HSE06 predicts that ordered In0.5Al0.25Ga0.25Te (space group Cm, #8) has a mean nearest-neighbour (NN) distance of tellurium for a coordination number of 2 of 2.636 Å. MACE-MPA-0 (machine-learned potential) gives Fe2InB2 (space group Cmmm) (remark: not the ground state) a bulk modulus B of 160 GPa. PBEsol predicts that the hafnium titanium oxide Hf2Ti2O (space group P4/mmm, #123) has a DOS within ~0.2 eV of EF of 0.861 states/eV per atom. HSE06 predicts that CuInSiTe3Se (space group P1, #1) (remark: doubtful) has an electron band mass of 0.29 m_0.